Computed values

Compound & Space group & System & Functional & Result & experiment \\
\hline
YRuGaSb$_3$ & Cmce, no. 64 & - & r2SCAN+rVV10 & net magnetization 0.00 μB per atom & - \\
AlRuO$_4$ & I4$_1$md, no. 109 & - & r2SCAN meta-GGA & maximum altermagnetic spin splitting 0.78 eV; mean altermagnetic band splitting 0.183 eV; energy of the lowest non-altermagnetic order relative to the lowest altermagnetic order 13.8 meV per magnetic atom & - \\
AlOsO$_4$ & P$\bar{4}$2$_1$m, no. 113 & - & HSE06 hybrid DFT & calculated minimum direct band gap 1.62 eV & - \\
Zr$_3$Ag$_2$B$_4$ & R$\bar{3}$m, no. 166 & plane: (0 0 1), along: 1 0 0 & r2SCAN meta-GGA & theoretical shear strength of the (001) planes in the a direction 1.8 GPa; shear strain at maximum shear stress 5 % & - \\
Sr$_2$AgF$_7$ & I4/mcm, no. 140 & - & r2SCAN meta-GGA & calculated minimum direct band gap 0.30 eV & - \\
W$_3$SiN$_5$ & P321, no. 150 & - & r2SCAN meta-GGA & calculated band gap 0.00 eV & - \\
strontianite (strontium carbonate) & Pnma, no. 62 & - & r2SCAN meta-GGA & bulk elastic modulus 65 GPa & bulk modulus = 58 GPa (strontianite, diamond-anvil direct volume measurement) \\
LaBiOS$_2$(001) slab & P4/nmm, no. 129 & - & r2SCAN+rVV10 & γ$_{surf}$ 0.29 J/m^2 & - \\